First-principles data

At the r²SCAN level, Hf2TaB6 [P6/mmm] shows a per-atom electron population of the occupied Hf(5d) states of 3.1, a mean energy of the filled hafnium 5d states measured from the Fermi level of -4.86 eV, a per-atom electron population of the occupied Ta(5d) states of 3.8, a mean energy of the filled tantalum 5d states measured from the Fermi level of -4.66 eV, a per-atom electron population of the occupied B(2p) states of 2.5 and a mean energy of the filled boron 2p states measured from the Fermi level of -6.06 eV.
According to r²SCAN, Hf3Ti3NiSb2 [P-62m] has an electric field gradient (EFG) Vzz at antimony nuclei of -1.69 ×10²¹ V/m², a ηQ(Sb) of 0.16, a size of the Sb NMR quadrupolar coupling CQ of 22.2 MHz and a frequency of the uppermost Sb NQR line of 6.61 MHz.
At the r2SCAN shifted to the HSE06 gap with spin–orbit coupling level, CaBi2Se4 [Cmcm] shows a calculated energy difference ΔE (absorption onset minus band gap) of 0.25 eV, an absorption threshold for vertical transitions at α = 10 μm⁻¹ of 1.44 eV, an optical absorption coefficient for vertical transitions at a wavelength of 589 nm of 39 per μm and an ideal solar conversion efficiency of a 0.5 micron thick PV cell without phonon-assisted absorption of 10.2 %.
According to r²SCAN, Zr2NiGe2 [C2/m] has a single-crystal elastic constant C44 of 107 GPa, a single-crystal elastic constant C55 of 77.4 GPa, a single-crystal elastic constant C66 of 89.5 GPa, a single-crystal elastic constant C15 of -9.7 GPa, a single-crystal elastic constant C25 of 15.3 GPa and a single-crystal elastic constant C35 of 7.2 GPa.
According to r2SCAN+rVV10, SrAsS3 [P1] has a single-crystal elastic constant C44 of 18.9 GPa, a single-crystal elastic constant C55 of 8.7 GPa, a single-crystal elastic constant C66 of 4.5 GPa, a single-crystal elastic constant C14 of 1.7 GPa, a single-crystal elastic constant C15 of -0.7 GPa and a single-crystal elastic constant C16 of -0.1 GPa.
At the r2SCAN+rVV10 level, C12H20N2O2S [P21] shows a Bader volume averaged over C sites of 8.0 Å^3, a Bader volume averaged over H sites of 6.7 Å^3, a Bader volume averaged over O sites of 15.5 Å^3, a Bader volume averaged over N sites of 15.2 Å^3 and a Bader volume averaged over S sites of 32.7 Å^3.
At the r²SCAN level, Mn2CoIn [Imm2] shows a single-crystal elastic constant C11 of 133 GPa, a single-crystal elastic constant C12 of 80.2 GPa, a single-crystal elastic constant C13 of 91.0 GPa, a single-crystal elastic constant C22 of 211 GPa, a single-crystal elastic constant C23 of 12.2 GPa and a single-crystal elastic constant C33 of 183 GPa.
At the r²SCAN level, barium lanthanum indate [P21/c] shows a single-crystal elastic constant C11 of 187 GPa, a single-crystal elastic constant C12 of 74.6 GPa, a single-crystal elastic constant C13 of 82.9 GPa, a single-crystal elastic constant C22 of 196 GPa, a single-crystal elastic constant C23 of 60.6 GPa and a single-crystal elastic constant C33 of 170 GPa.